Computed values

R-3m KLaTe2(10-14) on P42/mnm SnO2(100) by r2SCAN+rVV10 with HSE06 band edges => valence band offset (KLaTe2 relative to SnO2) 3.08 eV, conduction band offset (KLaTe2 relative to SnO2) 2.18 eV
molybdenum monocarbide (10-11) deposited on titanium disilicide (111) (Fddd) by r2SCAN+rVV10 => interfacial work of separation 3.51 J m-2, closest atomic contact across the interface 1.93 Å, work function difference (MoC minus TiSi2) -0.576 eV
indium arsenide (110)/cubic cadmium selenide (110) heterojunction by r2SCAN+rVV10 with HSE06 band edges => valence band offset (InAs relative to CdSe) 0.809 eV, conduction band offset (InAs relative to CdSe) -0.290 eV
iron monosilicide (100) deposited on cadmium telluride (100), fit 2 by r2SCAN+rVV10 => interfacial work of separation 1.30 J m-2, closest atomic contact across the interface 2.56 Å, potential step due to the interface dipole 0.0681 eV
C2/m Nb2Se(100) on Ia-3 AgSbF6(110) by r2SCAN+rVV10 => closest atomic contact across the interface 2.05 Å, potential step due to the interface dipole -2.09 eV
AlInN2(110) [wurtzite (10-10)] deposited on strontium metaniobate (101) by r2SCAN+rVV10 => interfacial work of separation 1.83 J m-2, closest atomic contact across the interface 1.77 Å, potential step due to the interface dipole -0.222 eV
CaMg2As2(10-11) deposited on beryllium oxide (10-10) by r2SCAN+rVV10 => interfacial work of separation 0.661 J m-2, closest atomic contact across the interface 2.16 Å, potential step due to the interface dipole 0.373 eV
bismuth oxybromide (001)/lithium fluoride (100) heterojunction by r2SCAN+rVV10 with HSE06 band edges => valence band offset (BiOBr relative to LiF) 1.76 eV, conduction band offset (BiOBr relative to LiF) -7.29 eV
CaGeN2(001) deposited on barium oxide (100) by r2SCAN+rVV10 => interfacial work of separation 1.68 J m-2, closest atomic contact across the interface 1.90 Å, potential step due to the interface dipole 2.22 eV
osmium diantimonide (110) deposited on zirconium trisulfide (001) by r2SCAN+rVV10 => interfacial work of separation 0.321 J m-2, closest atomic contact across the interface 3.25 Å, potential step due to the interface dipole -0.561 eV
Pbcn W2C(111) on I4/mmm Ca2ZnN2(001) by r2SCAN+rVV10 with HSE06 band edges (remark: this method failed a lab check: a barrier's change between two metals on one substrate) => electron injection barrier 0.664 eV, hole injection barrier 0.934 eV
hexagonal gallium nitride (0001)A/hexagonal molybdenum ditelluride (0001) heterojunction, fit 2 by r2SCAN+rVV10 with HSE06 band edges => valence band offset (GaN relative to MoTe2) -2.02 eV, conduction band offset (GaN relative to MoTe2) -0.0302 eV
indium antimonide (100) deposited on xenon(100) by r2SCAN+rVV10 => interfacial work of separation 0.114 J m-2, closest atomic contact across the interface 4.04 Å, potential step due to the interface dipole 0.200 eV
Mo3B2(110) deposited on magnesium stannide (111) by r2SCAN+rVV10 (remark: this method failed a lab check: work of separation) => interfacial work of separation 2.19 J m-2
copper gallium diselenide (110) deposited on copper indium sulfide (110) by r2SCAN+rVV10 => interfacial work of separation 1.24 J m-2, closest atomic contact across the interface 2.25 Å, potential step due to the interface dipole 0.00473 eV
Fm-3m Rh(111) on Pnma BaCO3(100) by r2SCAN+rVV10 with HSE06 band edges (remark: this method failed a lab check: a barrier's change between two metals on one substrate) => electron injection barrier 3.27 eV, hole injection barrier 2.99 eV
monoclinic molybdenum dioxide (100) deposited on tantalum phosphide (101) by r2SCAN+rVV10 => interfacial work of separation 1.82 J m-2, closest atomic contact across the interface 1.67 Å, work function difference (MoO2 minus TaP) -0.356 eV
Cc Cu2GeSe3(010) on P21/c SrNb2O6(010), fit 2 by r2SCAN+rVV10 => interfacial work of separation 0.623 J m-2, closest atomic contact across the interface 1.83 Å, potential step due to the interface dipole 0.344 eV
InGaAs2(110) covered by potassium by r2SCAN => interface energy E_int -0.454 J m-2
titanium silicon carbide (0001) deposited on thorium mononitride (100) by r2SCAN+rVV10 => interfacial work of separation 3.00 J m-2, closest atomic contact across the interface 3.08 Å, work function difference (Ti3SiC2 minus ThN) 2.70 eV
copper tantalum selenide (100)/silicon(100) heterojunction by r2SCAN+rVV10 with HSE06 band edges => valence band offset (Cu3TaSe4 relative to Si) -0.902 eV, conduction band offset (Cu3TaSe4 relative to Si) 0.377 eV
2D heterostructure germanium selenide/tungsten diselenide by r2SCAN+rVV10 with HSE06 band edges (remark: this method failed a lab check: barrier for holes) => valence band offset (WSe2 relative to GeSe) -0.281 eV
ScTi2Ga4 (space group I4/mmm) by r2SCAN => formation energy from the elements -0.58 eV/atom
Nb3Al2C(100) deposited on hafnium carbide (100) by r2SCAN+rVV10 => interfacial work of separation 3.43 J m-2, closest atomic contact across the interface 1.44 Å, work function difference (Nb3Al2C minus HfC) -0.0613 eV